binary-encounter-Bethe (BEB) theory on G0W0 levels//ωB97X-D3(BJ) run on gaseous GaMeCl, name: chloro(methyl)gallium (remark: not checked against measurements) finished: total electron-impact ionization cross section at 70 eV = 10.0 Å², total electron-impact ionization cross section at 100 eV = 9.64 Å², total electron-impact ionization cross section at 200 eV = 7.67 Å², total electron-impact ionization cross section at 500 eV = 4.66 Å², total electron-impact ionization cross section at 1000 eV = 2.91 Å²
G0W0@ωB97X-D3(BJ)//ωB97X-D3(BJ) run on gaseous Si(OMe)3(OAc), name: (acetato)trimethoxysilane finished: binding energy of occupied level 1 (counted from the highest, with levels of like energy grouped) = 10.7 eV, binding energy of occupied level 2 (counted from the highest, with levels of like energy grouped) = 11.1 eV, binding energy of occupied level 3 (counted from the highest, with levels of like energy grouped) = 11.5 eV, binding energy of occupied level 4 (counted from the highest, with levels of like energy grouped) = 11.8 eV, binding energy of occupied level 5 (counted from the highest, with levels of like energy grouped) = 12.2 eV, binding energy of occupied level 6 (counted from the highest, with levels of like energy grouped) = 12.5 eV
r2SCAN run on oxygen interstitial (O_i) in low-density amorphous InGaZnO4, density 5.53 g/cc, at a site where it rests at charge 0 as a peroxide ion, with O bonded to Zn at 2.00 Å, In at 2.16 Å, and O bonded to Zn at 2.06 Å, Zn at 2.11 Å, In at 2.28 Å, Fermi level at the conduction band minimum, against ½O2 (remark: a learned potential made the glass; not checked against measurements, and a related check on crystals missed; one site in one model) finished: formation energy (charge 0) = 0.64 eV
harmonic transition-state theory on RPBE//rev-vdW-DF2 run on reaction Ti(N(CH3)2)3(Cp)* → Ti(N(CH3)2)3* + (Cp)* on Si-terminated C54-TiSi2(111) precovered with 8.8 Cl per nm², surface cell area 1.82 nm² (remark: the surface itself rearranges; counts from the reactant's rearranged layer; may include a further rebuilding of the surface; a lower path may have been missed; may be too fast, as any rise to the separated fragments isn't counted) finished: log10 of the reaction probability per collision from the gas (300 °C, if the layer doesn't block it) = -25.7
r²SCAN+rVV10//rev-vdW-DF2 run on the reaction IrH(PF3)4* → Ir(PF3)4* + H* on Ir(111) precovered with 3.7 N per nm², 1.61 nm² cell (remark: the same calculation in rev-vdW-DF2 missed its lab check on clean surfaces' barriers; an adsorbed state may be short-lived; the barrier may be too low, as DFT didn't follow the whole path) finished: activation barrier from the adsorbed reactant = 0.32 eV, reverse activation barrier from the separately adsorbed products = 1.19 eV
r²SCAN on r²SCAN+rVV10 geometries run on bare RuAl(110), surface Al atom (bonded to 6 Ru and 4 Al, and to 2 C and Co of the adsorbate; 0.2 Å below the adsorbate-free surface's top heavy atom) beside intact adsorbed dicobalt hexacarbonyl tert-butylacetylene, coverage 1.00 per nm² (remark: partly dissociated, with a bond stretched by over 18%; at best metastable, as a reacted form is lower) finished: Bader charge of Al (ground state) = 2.04 e, Bader charge of Al (with the core hole, counting its charge) = 0.73 e
CCSD(T)//ωB97X-D3(BJ) run on the gas-phase ion-pair formation e⁻ + OsF5 → OsF4⁺ + F⁻ + e⁻ (remark: not checked against measurements; a ground state's spin is unsure) finished: thermochemical threshold energy at 0 K = 11.02 eV
r²SCAN+rVV10 run on hydroxylated m-HfO2(001) with 7.6 bridging OH per nm², reaction O-H* + O-InMe2* → (O)2InMe* + CH4 (later ligand exchange; following O-H* + InMe3 → O-InMe2* + CH4; the grafted In is bonded to two O of the surface), 1.06 nm² supercell finished: highest occupied level of the slab (before the step, relative to vacuum) = -6.11 eV, lowest unoccupied level of the slab (before the step, relative to vacuum) = -2.23 eV, change in the cell's outward dipole (at the transition state, from the surface before the step) = 0.22 e Å
r2SCAN run on amorphous mixed oxide of indium, gallium and zinc in the atomic proportions 1:4:1, O atom (neighbours Ga at 1.83 Å (which has 5 O), Ga at 1.85 Å (5 O), In at 2.35 Å (7 O)), undefected host, quenched structure no. 5 (remark: not checked against measurements; a learned potential made the glass) finished: initial-state O 1s binding-energy shift (relative to its element's mean in the defect-free film) = -0.82 eV
ωB97M-V//ωB97X-D3(BJ) run on the product complex of the gas-phase ligand exchange NbH3Cl2 + SiH4 → NbH4Cl + SiH3Cl, singlet (remark: not checked against measurements) finished: enthalpy at 298 K relative to the separated reactants = 50.0 kJ/mol
HSE06 ΔSCF on r²SCAN+rVV10 geometries run on clean (10-10) surface of β-Si3N4, Cl atom (in Cl2Si; bonded to Si; one of 2 alike) of reacted SiCl4 (split into Cl2Si (on N) and 2 × Cl (on Si)), adsorbed at a surface density of 0.76 × 10¹⁴ per cm² (remark: not checked against measurements; other products may be lower) finished: core-level Cl 2p3/2 binding-energy shift (relative to Cl bonded to Si in gaseous SiCl4) = -1.01 eV
HSE06 run on hexagonal MoTe2, substitutional iodine impurity at the tellurium site (I_Te) (remark: this method missed its lab check) finished: highest stable charge = 1 e, lowest stable charge = -1 e